| Formula | Case | Theory | Remark | Result |
|---|---|---|---|---|
| abstraction reaction Sn(CH3)4 + H → Sn(CH2)(CH3)3 + H2 in the gas phase | - | transition-state theory with Eckart tunneling on PW6B95-D3(BJ)//ωB97X-D3(BJ) | - | log₁₀ of the second-order rate constant (cm³ molecule⁻¹ s⁻¹) in the infinite-pressure limit at 100 °C -14.1; log₁₀ of the second-order rate constant (cm³ molecule⁻¹ s⁻¹) in the infinite-pressure limit at 200 °C -13.3; log₁₀ of the second-order rate constant (cm³ molecule⁻¹ s⁻¹) in the infinite-pressure limit at 300 °C -12.7; log₁₀ of the second-order rate constant (cm³ molecule⁻¹ s⁻¹) in the infinite-pressure limit at 400 °C -12.2 |
| abstraction Al(CH3CH(CH3)O)(CH3)2 + O → Al(CH3CH(CH2)O)(CH3)2 + OH in the gas phase | - | transition-state theory with Eckart tunneling on PBE0-D3(BJ)//ωB97X-D3(BJ) | in ωB97M-V at 300 °C it's limited by collisions, so only an upper bound; overstated, as the saddle lies below the reactants; the pair may be trapped as a complex | log₁₀ of the second-order rate constant (cm³ molecule⁻¹ s⁻¹) in the infinite-pressure limit at 100 °C -9.2; log₁₀ of the second-order rate constant (cm³ molecule⁻¹ s⁻¹) in the infinite-pressure limit at 200 °C -9.2; log₁₀ of the second-order rate constant (cm³ molecule⁻¹ s⁻¹) in the infinite-pressure limit at 300 °C -9.1; log₁₀ of the second-order rate constant (cm³ molecule⁻¹ s⁻¹) in the infinite-pressure limit at 400 °C -9.1 |
| gas-phase protolysis TaH3Cp2 + HCOOH → TaH2(HCOO)Cp2 + H2 | - | transition-state theory with Eckart tunneling on PBE0-D3(BJ)//ωB97X-D3(BJ) | the same calculation in ωB97M-V missed its lab check on rates | log₁₀ of the second-order rate constant (cm³ molecule⁻¹ s⁻¹) in the infinite-pressure limit at 100 °C -27.4; log₁₀ of the second-order rate constant (cm³ molecule⁻¹ s⁻¹) in the infinite-pressure limit at 200 °C -24.7; log₁₀ of the second-order rate constant (cm³ molecule⁻¹ s⁻¹) in the infinite-pressure limit at 300 °C -22.9; log₁₀ of the second-order rate constant (cm³ molecule⁻¹ s⁻¹) in the infinite-pressure limit at 400 °C -21.6 |
| BCl2F + HF → BClF2 + HCl (gas-phase protonolysis) | - | transition-state theory with Eckart tunneling on ωB97M-V//ωB97X-D3(BJ) | this method missed its lab check on rates | log₁₀ of the second-order rate constant (cm³ molecule⁻¹ s⁻¹) in the infinite-pressure limit at 100 °C -20.2; log₁₀ of the second-order rate constant (cm³ molecule⁻¹ s⁻¹) in the infinite-pressure limit at 200 °C -18.7; log₁₀ of the second-order rate constant (cm³ molecule⁻¹ s⁻¹) in the infinite-pressure limit at 300 °C -17.6; log₁₀ of the second-order rate constant (cm³ molecule⁻¹ s⁻¹) in the infinite-pressure limit at 400 °C -16.9 |
| gas-phase protolysis Ti(N(CH3)2)4 + (CH3)2NNH2 → Ti(CH3N(CH3)NH)(N(CH3)2)3 + HN(CH3)2 | - | transition-state theory with Eckart tunneling on PBE0-D3(BJ)//ωB97X-D3(BJ) | the same calculation in ωB97M-V missed its lab check on rates | log₁₀ of the second-order rate constant (cm³ molecule⁻¹ s⁻¹) in the infinite-pressure limit at 100 °C -21.8; log₁₀ of the second-order rate constant (cm³ molecule⁻¹ s⁻¹) in the infinite-pressure limit at 200 °C -20.8; log₁₀ of the second-order rate constant (cm³ molecule⁻¹ s⁻¹) in the infinite-pressure limit at 300 °C -20.1; log₁₀ of the second-order rate constant (cm³ molecule⁻¹ s⁻¹) in the infinite-pressure limit at 400 °C -19.5 |
| NbCl4F + HF → NbCl3F2 + HCl (gas-phase protonolysis) | - | transition-state theory with Eckart tunneling on PBE0-D3(BJ)//ωB97X-D3(BJ) | the same calculation in ωB97M-V missed its lab check on rates | log₁₀ of the second-order rate constant (cm³ molecule⁻¹ s⁻¹) in the infinite-pressure limit at 100 °C -13.5; log₁₀ of the second-order rate constant (cm³ molecule⁻¹ s⁻¹) in the infinite-pressure limit at 200 °C -13.4; log₁₀ of the second-order rate constant (cm³ molecule⁻¹ s⁻¹) in the infinite-pressure limit at 300 °C -13.2; log₁₀ of the second-order rate constant (cm³ molecule⁻¹ s⁻¹) in the infinite-pressure limit at 400 °C -13.1 |
| gas-phase reaction Al(CH3CH(CH3)O)(CH3)2 + Si(OH)3(Si(OH)3) → Al(CH3CH(CH3)O)(Si(OH)3)(CH3) + Si(OH)3(CH3) | second reactant: a molecular model of an oxygen vacancy, which is an Si-Si bond; surface modeled: silica | transition-state theory with Eckart tunneling on PBE0-D3(BJ)//ωB97X-D3(BJ) | not checked against measurements; the pair has a much lower bound form, so the molecule may stay on the site instead; another of the model's groups binds in the highest saddle, which may lie too low; a lower saddle may exist; overstated, as the saddle lies below the reactants | log₁₀ of the second-order rate constant (cm³ molecule⁻¹ s⁻¹) in the infinite-pressure limit at 100 °C -20.1; log₁₀ of the second-order rate constant (cm³ molecule⁻¹ s⁻¹) in the infinite-pressure limit at 200 °C -19.8; log₁₀ of the second-order rate constant (cm³ molecule⁻¹ s⁻¹) in the infinite-pressure limit at 300 °C -19.7; log₁₀ of the second-order rate constant (cm³ molecule⁻¹ s⁻¹) in the infinite-pressure limit at 400 °C -19.5 |
| gas-phase protolysis Co(EtCp)2 + HCOOH → Co(EtCp)(HCOO) + EtCpH | EtCpH: 1-ethylcyclopentadiene | transition-state theory with Eckart tunneling on PW6B95-D3(BJ)//ωB97X-D3(BJ) | the same calculation in ωB97M-V missed its lab check on rates; needs a change of spin, so may be far slower; another path, which needs no crossing of spins, may set the rate | decadic logarithm of the limiting high-pressure rate constant k∞ in cm³ molecule⁻¹ s⁻¹ at 100 °C on the quartet potential energy surface -21.8; decadic logarithm of the limiting high-pressure rate constant k∞ in cm³ molecule⁻¹ s⁻¹ at 200 °C on the quartet potential energy surface -20.2; decadic logarithm of the limiting high-pressure rate constant k∞ in cm³ molecule⁻¹ s⁻¹ at 300 °C on the quartet potential energy surface -19.2; decadic logarithm of the limiting high-pressure rate constant k∞ in cm³ molecule⁻¹ s⁻¹ at 400 °C on the quartet potential energy surface -18.4 |